When Ti11Co4Al9 (#65) is calculated with r²SCAN, the energy difference E_non-AM − EAM between the most stable non-altermagnetic and altermagnetic orders is 3.3 meV per magnetic atom.
We ran r²SCAN on Ti2Co2Au (P4/mbm) and found that its energy difference E_non-AM − EAM between the most stable non-altermagnetic and altermagnetic orders is 9.8 meV per magnetic atom.
We ran r²SCAN on ZrVAs (I4/mmm) and found that its energy difference E_non-AM − EAM between the most stable non-altermagnetic and altermagnetic orders is 1.6 meV per magnetic atom.
We ran r²SCAN on Pd3ScO6 (#65) and found that its energy difference E_non-AM − EAM between the most stable non-altermagnetic and altermagnetic orders is 1.7 meV per magnetic atom.
When ZrFe4B4 (#137) is calculated with r²SCAN, the energy difference E_non-AM − EAM between the most stable non-altermagnetic and altermagnetic orders is 0.3 meV per magnetic atom.
We ran r²SCAN on TiV2Al (#123) and found that its energy difference E_non-AM − EAM between the most stable non-altermagnetic and altermagnetic orders is 40 meV per magnetic atom.